{"compound": "Hf2Se6Ti", "space_group": "P-31m", "system": "nanosheet, thickness 1 layer", "method": "r²SCAN+rVV10", "electron affinity χ [eV]": 5.3}